- aqueous cleavage of the Si-Si bond of SiF-Si under the dimer of a nine-atom cage cut from Si(100) and capped with H (a cluster model of silicon) by HF, 3 further explicit waters, etchant at 1 mol/L, associative path: r²SCAN-D4/SMD//B3LYP-D4 (remark: this method missed its lab check) Gibbs free energy of association of the separated reactants into the reactant complex at 25 °C 30.7 kJ/mol, Gibbs free energy of the first transition state (Si-F bond formation and H transfer) relative to the separated reactants at 25 °C 51.1 kJ/mol, ΔG(INT) vs. separated reactants (adduct, 25 °C) 44.9 kJ/mol, free-energy change at 25 °C on going from the separated reactants to the second transition state (in which Si–Si breaks and H is transferred) 82.2 kJ/mol, ΔG_PC relative to isolated reactants (T = 25 °C) -61.7 kJ/mol
- the aqueous cleavage of the Ga-O bond of Ga(OH)2(H2O)-OSn(OH)3 (a cluster model of an oxide of In, Ga, Zn or Sn, such as IGZO or ITO) by HF2⁻, 3 further explicit waters, etchant at 1 mol/L, a path on which the metal first binds the new group: r²SCAN-D4/SMD//B3LYP-D4 (remark: this method missed its lab check; includes the metal's uptake of water; the metal may hold too few waters; forms with a further bridge, which can be much lower, were left out) Gibbs free energy of association of the separated reactants into the reactant complex at 25 °C -82.5 kJ/mol, Gibbs free energy of the first transition state (Ga-F bond formation and H transfer) relative to the separated reactants at 25 °C -74.5 kJ/mol, relative Gibbs energy ΔG of the intermediate (bond uncleaved, incoming non-water group bound to the metal, 25 °C, separated reactants as zero) -94.7 kJ/mol, G(TS2) − G(separated reactants) for the Ga–O bond-breaking step at 25 °C -77.3 kJ/mol, ΔG_PC relative to isolated reactants (T = 25 °C) -104.5 kJ/mol
- HF-assisted hydrolysis of the Si–N bond in the silicon nitride cluster model Si(NH₂)₃-NHSiH₃ in aqueous solution, 3 further explicit waters, etchant at 1 mol/L, associative path: LC-ωPBE-D3(BJ)/SMD//B3LYP-D4 (remark: this method missed its lab check) Gibbs free energy of association of the separated reactants into the reactant complex at 25 °C -7.3 kJ/mol, ΔG_TS1 relative to the sum of the isolated reactants (Si–O bond making, T = 25 °C) 24.4 kJ/mol, ΔG of the first intermediate (adduct) vs. separated reactants at 25 °C 17.3 kJ/mol, Gibbs free energy of the second intermediate (adduct) relative to the separated reactants at 25 °C -8.9 kJ/mol, free energy of the H-transfer transition state TS3 relative to the isolated reactants at 25 °C 10.0 kJ/mol, relative Gibbs energy of intermediate 3 (adduct, 25 °C, separated reactants = 0) -28.8 kJ/mol
- the aqueous cleavage of the Si-O bond of Si(OH)2-O in the ring Si(OH)2O(SiH2O)2 (a cluster model of strained SiO2) by HF with H3O⁺, 3 further explicit waters, etchant at 1 mol/L, its parts already together, associative path: ωB97M-V/C-PCM//B3LYP-D4 (remark: this method missed its lab check) Gibbs free energy of association of the separated reactants into the reactant complex at 25 °C 34.4 kJ/mol, Gibbs free energy of the first transition state (Si-F bond formation and H transfer) relative to the separated reactants at 25 °C 75.3 kJ/mol, ΔG of the first intermediate (adduct) vs. separated reactants at 25 °C 60.4 kJ/mol, relative Gibbs energy of TS2 (hydrogen transfer, 25 °C, separated reactants as zero) 62.5 kJ/mol, Gibbs free energy of the second intermediate (adduct) relative to the separated reactants at 25 °C 40.6 kJ/mol, ΔG_PC relative to isolated reactants (T = 25 °C) -3.5 kJ/mol
- the aqueous cleavage of the Ti-N bond of Ti(OH)3-NH2 (a cluster model of the oxidised surface of a nitride of Ti) by H3PO4, 3 further explicit waters, etchant at 1 mol/L, a path on which the metal first binds the new group: ωB97M-V/SMD//B3LYP-D4 (remark: this method missed its lab check; includes the metal's uptake of water; the metal may hold too few waters) Gibbs free energy of association of the separated reactants into the reactant complex at 25 °C -20.3 kJ/mol, ΔG_TS1 relative to the sum of the isolated reactants (Ti–O bond making, T = 25 °C) -13.5 kJ/mol, Gibbs free energy at 25 °C of intermediate Int1 (after the metal binds a new ligand other than water, before bond cleavage) referenced to the infinitely separated reactants -51.3 kJ/mol, G(TS2) − ΣG(isolated reactants) for the Ti–O bond-forming step at 25 °C -20.2 kJ/mol, second-intermediate free energy referenced to the free reactants (bond not yet broken, entering group other than water bonded to the metal, 25 °C) -51.8 kJ/mol, Gibbs energy of the third activated complex (breaking of the Ti-N bond and transfer of H) minus that of the separated reactants at 25 °C -13.0 kJ/mol
- Si-Si bond cleavage in Si(SiH₃)(OH)₂-SiH₃ (a cluster model of silicon) by H₃PO₄ in aqueous solution, 3 further explicit waters, etchant at 1 mol/L, direct path with no adduct: PBE0-D3(BJ)/SMD//B3LYP-D4 (remark: this method missed its lab check) Gibbs free energy of association of the separated reactants into the reactant complex at 25 °C 8.9 kJ/mol, free-energy barrier from the separated reactants for Si–O bond formation and Si–Si bond cleavage with 3 hydrogen transfers at 25 °C 89.5 kJ/mol, ΔG_PC relative to isolated reactants (T = 25 °C) -81.4 kJ/mol
- oxidation of the Si-Ge bond in the SiGe cluster model Si(GeH₃)₃-GeH₃ by aqueous peracetic acid, 3 further explicit waters, etchant at 1 mol/L, one-step oxidation: LC-ωPBE-D3(BJ)/SMD//B3LYP-D4 (remark: this method missed its lab check) Gibbs free energy of association of the separated reactants into the reactant complex at 25 °C 18.2 kJ/mol, Gibbs energy of the transition state relative to the separated reactants (Si-O forms, Ge-O forms, Si-Ge breaks, O-O breaks and H transfer, 25 °C) 152.2 kJ/mol, ΔG_PC relative to isolated reactants (T = 25 °C) -375.9 kJ/mol
- Ge–Ge bond scission in the Ge model cluster GeF₃–GeH₃ by F⁻(aq), 3 further explicit waters, etchant at 1 mol/L, associative path: LC-ωPBE-D3(BJ)/SMD//B3LYP-D4 (remark: this method missed its lab check) Gibbs free energy of association of the separated reactants into the reactant complex at 25 °C 41.0 kJ/mol, ΔG of the first intermediate (adduct) vs. separated reactants at 25 °C -3.5 kJ/mol, G(TS2) − ΣG(isolated reactants) for the Ge–O bond-forming step at 25 °C 15.1 kJ/mol, Gibbs free energy of the second intermediate (adduct) relative to the separated reactants at 25 °C 9.3 kJ/mol, Gibbs energy of the third transition state relative to the separated reactants (Ge-Ge breaks and H transfer, 25 °C) 150.6 kJ/mol, ΔG(isolated reactants → IM3) at 25 °C (bond broken and new group on the center in IM3) 142.0 kJ/mol
- aqueous cleavage of the Si-O bond of SiF2-O in the ring SiF2O(SiH2O)3 (a cluster model of SiO2) by HF, 3 further explicit waters, etchant at 1 mol/L, associative path: ωB97M-V/C-PCM//B3LYP-D4 (remark: this method missed its lab check) Gibbs free energy of association of the separated reactants into the reactant complex at 25 °C 28.9 kJ/mol, Gibbs free energy of the first transition state (Si-F bond formation and H transfer) relative to the separated reactants at 25 °C 33.3 kJ/mol, ΔG of the first intermediate (adduct) vs. separated reactants at 25 °C 20.9 kJ/mol, G(TS2) − ΣG(isolated reactants) for the Si–O bond-forming step at 25 °C 59.0 kJ/mol, Gibbs free energy of the second intermediate (adduct) relative to the separated reactants at 25 °C 48.8 kJ/mol, relative Gibbs energy of intermediate 3 (adduct, 25 °C, separated reactants = 0) 35.8 kJ/mol
- aqueous Ge-O scission with OH⁻ as the etching species (GeCl₂(OH)-OGeH₃ cluster for GeO₂), 3 further explicit waters, etchant at 1 mol/L, associative path: ωB97M-V/SMD//B3LYP-D4 (remark: this method missed its lab check) Gibbs free energy of association of the separated reactants into the reactant complex at 25 °C -22.9 kJ/mol, ΔG_TS1 vs. isolated reactants (Ge–O bond making plus 2 H transfers, T = 25 °C) 15.0 kJ/mol, ΔG of the first intermediate (adduct) vs. separated reactants at 25 °C -64.2 kJ/mol, G(TS2) − ΣG(isolated reactants) for the Ge–O bond-forming step at 25 °C -30.8 kJ/mol, Gibbs free energy of the second intermediate (adduct) relative to the separated reactants at 25 °C -37.0 kJ/mol, Gibbs free energy of TS3 (3 H transfers) relative to the separated reactants at 25 °C -6.7 kJ/mol
- aqueous cleavage of the Ga-O bond of Ga(OH)2(H2O)-OZn(OH)(H2O)2 (a cluster model of an oxide of In, Ga, Zn or Sn, such as IGZO or ITO) by H2O2 (keeping its O-O bond), 3 further explicit waters, etchant at 1 mol/L, a path on which the metal first binds the new group: PBE0-D3(BJ)/SMD//B3LYP-D4 (remark: this method missed its lab check; includes the metal's uptake of water; the metal may hold too few waters; forms with a further bridge, which can be much lower, were left out) Gibbs free energy of association of the separated reactants into the reactant complex at 25 °C -10.7 kJ/mol, Gibbs free energy of the first transition state (Ga-O bond formation and H transfer) relative to the separated reactants at 25 °C 28.7 kJ/mol, relative Gibbs energy ΔG of the intermediate (bond uncleaved, incoming non-water group bound to the metal, 25 °C, separated reactants as zero) -0.6 kJ/mol, G(TS2) − G(separated reactants) for the Ga–O bond-breaking step at 25 °C 44.3 kJ/mol, ΔG_PC relative to isolated reactants (T = 25 °C) 0.4 kJ/mol
- Si-O bond breaking by H2O in the water-solvated Si(OH)₃-OSiH₃ cluster model of SiO₂, 2 further explicit waters, in pure water, associative path: DLPNO-CCSD(T)/CBS//B3LYP-D4 plus ωB97M-V/SMD solvation (remark: this method missed its lab check) Gibbs free energy of association of the separated reactants into the reactant complex at 25 °C 15.7 kJ/mol, ΔG_TS1 relative to the sum of the isolated reactants (Si–O bond making, T = 25 °C) 60.9 kJ/mol, ΔG(INT) vs. separated reactants (adduct, 25 °C) 59.8 kJ/mol, Gibbs free energy of TS2 (Si–O bond cleavage with 3 H transfers) relative to the separated reactants at 25 °C 107.0 kJ/mol, ΔG_PC relative to isolated reactants (T = 25 °C) 33.2 kJ/mol
- rupture of the Si–N linkage of Si(OH)₂F–NHSiH₃ (a molecular model of silicon nitride) by HF and H₃O⁺ acting together in water, 3 further explicit waters, etchant at 1 mol/L, its parts already together, associative path: LC-ωPBE-D3(BJ)/SMD//B3LYP-D4 (remark: this method missed its lab check) Gibbs free energy of association of the separated reactants into the reactant complex at 25 °C 32.3 kJ/mol, Gibbs free energy of the first transition state (Si-F bond formation and H transfer) relative to the separated reactants at 25 °C 41.4 kJ/mol, ΔG(INT) vs. separated reactants (adduct, 25 °C) -25.5 kJ/mol, G(TS2) − G(separated reactants) for the Si–N bond-breaking step at 25 °C 3.2 kJ/mol, ΔG_PC relative to isolated reactants (T = 25 °C) -58.1 kJ/mol
- H₃PO₄-assisted hydrolysis of the Si–N bond in the silicon nitride cluster model SiF₃-NH₂ in aqueous solution, 3 further explicit waters, etchant at 1 mol/L, associative path: ωB97M-V/C-PCM//B3LYP-D4 (remark: this method missed its lab check) Gibbs free energy of association of the separated reactants into the reactant complex at 25 °C 37.5 kJ/mol, ΔG of the first intermediate (adduct) vs. separated reactants at 25 °C 38.1 kJ/mol, Gibbs free energy of the second intermediate (adduct) relative to the separated reactants at 25 °C -35.5 kJ/mol, TS3 free energy vs. free reactants (Si-N bond rupture, 25 °C) 9.0 kJ/mol, ΔG_PC relative to isolated reactants (T = 25 °C) -63.2 kJ/mol
- hydrolytic cleavage of the silicon–carbon bond in Si(CH₂SiH₃)F₂-CH₂SiH₃ (a molecular model for SiC or SiCO) by H₃O⁺ in aqueous acid, 3 further explicit waters, etchant at 1 mol/L, direct path with no adduct: LC-ωPBE-D3(BJ)/SMD//B3LYP-D4 (remark: this method missed its lab check; probably too high, as the hydronium must stay beside the bond) Gibbs free energy of association of the separated reactants into the reactant complex at 25 °C 37.0 kJ/mol, G(TS1) − G(separated reactants) for H transfer at 25 °C 192.4 kJ/mol, ΔG(INT) vs. separated reactants (bond intact, 25 °C) 190.8 kJ/mol, Gibbs energy of the second transition state relative to the separated reactants (Si-O forms, Si-C breaks and H transfer, 25 °C) 200.1 kJ/mol, ΔG_PC relative to isolated reactants (T = 25 °C) -31.1 kJ/mol
- oxidation of the SiGe model compound Ge(SiH₃)₃–H at the Ge–H bond with HO₂⁻ in aqueous solution, 3 further explicit waters, etchant at 1 mol/L, one-step oxidation: r²SCAN-D4/SMD//B3LYP-D4 (remark: this method missed its lab check) Gibbs free energy of association of the separated reactants into the reactant complex at 25 °C 24.8 kJ/mol, ΔG‡ relative to separated reactants (Ge-O and H-O forming, Ge-H and O-O breaking, 25 °C) 65.7 kJ/mol, ΔG_PC relative to isolated reactants (T = 25 °C) -330.4 kJ/mol
- Si–O bond cleavage in SiF₃-OPO(OH)₂ (a cluster model of phosphosilicate glass) by HF₂⁻ in aqueous solution, 3 further explicit waters, etchant at 1 mol/L, associative path: PBE0-D3(BJ)/SMD//B3LYP-D4 (remark: this method missed its lab check) Gibbs free energy of association of the separated reactants into the reactant complex at 25 °C -23.4 kJ/mol, Gibbs free energy of the first transition state (Si-O bond formation and H transfer) relative to the separated reactants at 25 °C -14.9 kJ/mol, ΔG of the first intermediate (adduct) vs. separated reactants at 25 °C -45.6 kJ/mol, Gibbs free energy of TS2 (2 H transfers) relative to the separated reactants at 25 °C -38.9 kJ/mol, Gibbs free energy of the second intermediate (adduct) relative to the separated reactants at 25 °C -47.8 kJ/mol, Gibbs energy ΔG at 25 °C of the third TS referenced to the separated reactants (Si–F bond formation accompanied by 3 hydrogen transfers) -31.8 kJ/mol
- the aqueous cleavage of the Al-O bond of Al(OH)2(H2O)-OAl(OH)2(H2O) (a cluster model of Al2O3) by H2O2 (keeping its O-O bond), 3 further explicit waters, etchant at 1 mol/L, a path on which the metal first binds the new group: ωB97M-V/SMD//B3LYP-D4 (remark: this method missed its lab check; includes the metal's uptake of water; the metal may hold too few waters; forms with a further bridge, which can be much lower, were left out) Gibbs free energy of association of the separated reactants into the reactant complex at 25 °C -3.9 kJ/mol, ΔG_TS1 relative to the sum of the isolated reactants (Al–O bond making, T = 25 °C) -0.7 kJ/mol, Gibbs free energy at 25 °C of intermediate Int1 (after the metal binds a new ligand other than water, before bond cleavage) referenced to the infinitely separated reactants -5.9 kJ/mol, relative Gibbs energy of TS2 (hydrogen transfer, 25 °C, separated reactants as zero) 20.1 kJ/mol, second-intermediate free energy referenced to the free reactants (bond not yet broken, entering group other than water bonded to the metal, 25 °C) 4.7 kJ/mol, TS3 free energy vs. free reactants (Al-O bond rupture, 25 °C) 50.0 kJ/mol
- the aqueous cleavage of the Ge-Ge bond of Ge(GeH3)2(OH)-GeH3 (a cluster model of germanium) by water, 3 further explicit waters, in pure water, direct path with no adduct: r²SCAN-D4/SMD//B3LYP-D4 (remark: this method missed its lab check) Gibbs free energy of association of the separated reactants into the reactant complex at 25 °C 10.7 kJ/mol, intermediate free energy referenced to the free reactants (bond broken, entering group bonded to the centre, 25 °C) 121.2 kJ/mol, ΔG_PC relative to isolated reactants (T = 25 °C) 18.3 kJ/mol
- the aqueous cleavage of the Si-Si bond of SiH2(OH)-Si(SiH3)2GeH3 (a cluster model of SiGe) by HF, 3 further explicit waters, etchant at 1 mol/L, associative path: PBE0-D3(BJ)/SMD//B3LYP-D4 (remark: this method missed its lab check) Gibbs free energy of association of the separated reactants into the reactant complex at 25 °C 17.0 kJ/mol, ΔG_TS1 vs. isolated reactants (Si–F bond making plus 2 H transfers, T = 25 °C) 55.3 kJ/mol, ΔG of the first intermediate (adduct) vs. separated reactants at 25 °C 49.3 kJ/mol, Gibbs free energy ΔG at 25 °C of the second transition state, in which the Si–Si bond breaks, referenced to infinitely separated reactants 60.5 kJ/mol, relative Gibbs energy ΔG of INT2 (bond cleaved, incoming group bound to the central atom, 25 °C, separated reactants as zero) 48.2 kJ/mol, ΔG_PC relative to isolated reactants (T = 25 °C) -61.5 kJ/mol
- the aqueous cleavage of the Si-O bond of Si(CH3)3-OSi(OH)3 (a cluster model of a silylated oxide or low-k film) by water (helped by H2PO4⁻), 3 further explicit waters, etchant at 1 mol/L, direct path with no adduct: LC-ωPBE-D3(BJ)/SMD//B3LYP-D4 (remark: this method missed its lab check) Gibbs free energy of association of the separated reactants into the reactant complex at 25 °C -0.4 kJ/mol, activation free energy with respect to the isolated reactants at 25 °C (Si–O scission with new Si–O bond formation and 4 H transfers) 105.9 kJ/mol, ΔG_PC relative to isolated reactants (T = 25 °C) 12.3 kJ/mol
- H₃PO₄-induced splitting of Si(OH)₂F-OSiH₃ (SiO₂ model cluster) at its Si–O bond under aqueous conditions, 3 further explicit waters, etchant at 1 mol/L, associative path: ωB97M-V/SMD//B3LYP-D4 (remark: this method missed its lab check) Gibbs free energy of association of the separated reactants into the reactant complex at 25 °C 16.4 kJ/mol, ΔG_TS1 relative to the sum of the isolated reactants (Si–O bond making, T = 25 °C) 37.1 kJ/mol, ΔG(INT) vs. separated reactants (adduct, 25 °C) 36.0 kJ/mol, Gibbs free energy of TS2 (Si–O bond cleavage with H transfer) relative to the separated reactants at 25 °C 70.2 kJ/mol, ΔG_PC relative to isolated reactants (T = 25 °C) 25.5 kJ/mol
- the aqueous cleavage of the Nb-N bond of NbO(OH)2-NHNbO(OH)2 (a cluster model of the oxidised surface of a nitride of Nb) by HF with H3O⁺, 3 further explicit waters, etchant at 1 mol/L, its parts already together, a path on which the metal first binds the new group: r²SCAN-D4/SMD//B3LYP-D4 (remark: this method missed its lab check; includes the metal's uptake of water; the metal may hold too few waters; forms with a further bridge, which can be much lower, were left out) Gibbs free energy of association of the separated reactants into the reactant complex at 25 °C -64.9 kJ/mol, Gibbs free energy of the first transition state (Nb-F bond formation and H transfer) relative to the separated reactants at 25 °C -55.3 kJ/mol, relative Gibbs energy ΔG of the intermediate (bond uncleaved, incoming non-water group bound to the metal, 25 °C, separated reactants as zero) -110.4 kJ/mol, G(TS2) − G(separated reactants) for the Nb–N bond-breaking step at 25 °C -70.1 kJ/mol, ΔG_PC relative to isolated reactants (T = 25 °C) -171.6 kJ/mol
- the aqueous cleavage of the Si-O bond of Si(SiH3)3-OH (a cluster model of silicon) by HF, 3 further explicit waters, etchant at 1 mol/L, associative path: PBE0-D3(BJ)/SMD//B3LYP-D4 (remark: this method missed its lab check) Gibbs free energy of association of the separated reactants into the reactant complex at 25 °C 14.5 kJ/mol, ΔG_TS1 vs. isolated reactants (Si–F bond making plus 2 H transfers, T = 25 °C) 69.1 kJ/mol, ΔG(INT) vs. separated reactants (adduct, 25 °C) 68.5 kJ/mol, ΔG_PC relative to isolated reactants (T = 25 °C) 15.3 kJ/mol
- the aqueous cleavage of the V-O bond of VO(OH)2-OVO(OH)2 (a cluster model of V2O5) by OH⁻, 3 further explicit waters, etchant at 1 mol/L, hydrolysis: ωB97M-V/SMD//B3LYP-D4 (remark: this method missed its lab check; includes the metal's uptake of water; the metal may hold too few waters; forms with a further bridge, which can be much lower, were left out) Gibbs free energy of association of the separated reactants into the reactant complex at 25 °C -63.5 kJ/mol, activation free energy ΔG‡ for breaking the V-O bond at 25 °C (referenced to infinitely separated reactants) -23.4 kJ/mol, ΔG_PC relative to isolated reactants (T = 25 °C) -34.6 kJ/mol
- aqueous-phase Si–N bond scission by F⁻/NH₄⁺ in the SiN_x model cluster SiF₃-NHSiH₃, 3 further explicit waters, etchant at 1 mol/L, its parts already together, associative path: r²SCAN-D4/SMD//B3LYP-D4 (remark: this method missed its lab check) Gibbs free energy of association of the separated reactants into the reactant complex at 25 °C 13.5 kJ/mol, ΔG_TS1 relative to the sum of the isolated reactants (Si–F bond making, T = 25 °C) 14.5 kJ/mol, ΔG of the first intermediate (adduct) vs. separated reactants at 25 °C -34.3 kJ/mol, Gibbs free energy of the second intermediate (adduct) relative to the separated reactants at 25 °C 0.3 kJ/mol, free energy of the H-transfer transition state TS3 relative to the isolated reactants at 25 °C -6.4 kJ/mol, relative Gibbs energy of intermediate 3 (adduct, 25 °C, separated reactants = 0) -31.5 kJ/mol
- Si-O scission by HO₂⁻(aq) (no O-O scission in the anion, SiO₂ modeled as the cluster Si(OSiH₃)(OH)₂-OSiH₃), 3 further explicit waters, etchant at 1 mol/L, associative path: PBE0-D3(BJ)/SMD//B3LYP-D4 (remark: this method missed its lab check) Gibbs free energy of association of the separated reactants into the reactant complex at 25 °C -21.0 kJ/mol, ΔG_TS1 relative to the sum of the isolated reactants (Si–O bond making, T = 25 °C) 31.0 kJ/mol, ΔG(INT) vs. separated reactants (adduct, 25 °C) 8.7 kJ/mol, G(TS2) − G(separated reactants) for the Si–O bond-breaking step at 25 °C 54.0 kJ/mol, ΔG_PC relative to isolated reactants (T = 25 °C) 3.5 kJ/mol
- aqueous Ga-As scission with OH⁻ as the etching species (Ga(OH)₂(H₂O)-AsH₂ cluster for GaAs), 4 further explicit waters, etchant at 1 mol/L, hydrolysis: PBE0-D3(BJ)/SMD//B3LYP-D4 (remark: this method missed its lab check; includes the metal's uptake of water; the metal may hold too few waters) Gibbs free energy of association of the separated reactants into the reactant complex at 25 °C -53.2 kJ/mol, Gibbs energy of the intermediate relative to the separated reactants (with the bond broken and no new group other than water on the metal, 25 °C) 16.8 kJ/mol, relative Gibbs energy of TS2 (hydrogen transfer, 25 °C, separated reactants as zero) 18.8 kJ/mol, ΔG_PC relative to isolated reactants (T = 25 °C) -37.9 kJ/mol
- Nb-O bond breaking by H2O in the water-solvated NbO(OH)₂-ONbO(OH)₂ cluster model of Nb₂O₅, 3 further explicit waters, in pure water, hydrolysis: LC-ωPBE-D3(BJ)/SMD//B3LYP-D4 (remark: this method missed its lab check; includes the metal's uptake of water; the metal may hold too few waters; forms with a further bridge, which can be much lower, were left out) Gibbs free energy of association of the separated reactants into the reactant complex at 25 °C -12.8 kJ/mol, activation free energy ΔG‡ for breaking the Nb-O bond at 25 °C (referenced to infinitely separated reactants) 36.4 kJ/mol, ΔG_PC relative to isolated reactants (T = 25 °C) 25.4 kJ/mol
- H₃PO₄-induced splitting of the Si–N bond in a water-solvated silicon nitride cluster (Si(NH₂)₂F-NHSiH₃), 3 further explicit waters, etchant at 1 mol/L, associative path: PBE0-D3(BJ)/SMD//B3LYP-D4 (remark: this method missed its lab check) Gibbs free energy of association of the separated reactants into the reactant complex at 25 °C -0.2 kJ/mol, ΔG_TS1 relative to the sum of the isolated reactants (Si–O bond making, T = 25 °C) 7.3 kJ/mol, ΔG of the first intermediate (adduct) vs. separated reactants at 25 °C -37.3 kJ/mol, Gibbs free energy of TS2 (2 H transfers) relative to the separated reactants at 25 °C -26.7 kJ/mol, Gibbs free energy of the second intermediate (adduct) relative to the separated reactants at 25 °C -59.9 kJ/mol, ΔG(isolated reactants → TS3) at 25 °C with the Si-O bond forming in TS3 -31.2 kJ/mol
- aqueous cleavage of the Si-O bond of SiH-O at a corner of the cage Si4O6, whose other corners bear H (a cluster model of hydrogen silsesquioxane) by OH⁻, 3 further explicit waters, etchant at 1 mol/L, associative path: PBE0-D3(BJ)/SMD//B3LYP-D4 (remark: this method missed its lab check) Gibbs free energy of association of the separated reactants into the reactant complex at 25 °C 37.3 kJ/mol, ΔG of the first intermediate (adduct) vs. separated reactants at 25 °C 29.5 kJ/mol, Gibbs free energy of the second intermediate (adduct) relative to the separated reactants at 25 °C -27.1 kJ/mol, TS3 free energy vs. free reactants (Si-O bond rupture, 25 °C) -20.0 kJ/mol, ΔG_PC relative to isolated reactants (T = 25 °C) -94.6 kJ/mol
- splitting of the silicon–bromine bond of SiH₂(SiH₃)–Br (a cluster mimicking silicon etched with a halogen) by OH⁻ in water, 3 further explicit waters, etchant at 1 mol/L, direct path with no adduct: r²SCAN-D4/SMD//B3LYP-D4 (remark: this method missed its lab check) Gibbs free energy of association of the separated reactants into the reactant complex at 25 °C 30.2 kJ/mol, ΔG_PC relative to isolated reactants (T = 25 °C) -97.7 kJ/mol